Computed values

formula	space group	case	method	remark	result
Ti5Mo(001) surface	P-1	19.8 Å film	HSE06 hybrid DFT	-	density of states within about 0.2 eV of the Fermi level 0.805 states/eV per atom
Zn2In3(100) surface	P4/mbm	10.8 Å film	r2SCAN meta-GGA	doubtful	density of states within about 0.2 eV of the Fermi level 0.449 states/eV per atom
CrPdP	-	film, in (10-10) orientation,, about 11 Å thick	rev-vdW-DF2	-	density of states within about 0.2 eV of the Fermi level 0.440 states/eV per atom; spin polarisation near the Fermi level 51.25 %; largest spin moment on one atom 3.343 μB
tungsten(IV) oxide(110) surface	Fm-3m	13.8 Å film	r2SCAN meta-GGA	-	density of states within about 0.2 eV of the Fermi level 0.661 states/eV per atom
YVGe(100) surface	P4/nmm	9.6 Å film	GGA-PBEsol	-	density of states within about 0.2 eV of the Fermi level 0.889 states/eV per atom; largest spin moment on one atom 0.000 μB
VMoN2(11-20) surface	P-6m2	8.4 Å film	GGA-PBEsol	-	density of states within about 0.2 eV of the Fermi level 0.440 states/eV per atom
Ca3PtGa3Sn2	P-62m	(10-10) surface, 12.5 Å film	r2SCAN+SOC	-	density of states within about 0.2 eV of the Fermi level 0.466 states/eV per atom
MgNi2In4	R-3m	-	DFT-LDA	-	density of states within about 0.2 eV of the Fermi level 0.466 states/eV per atom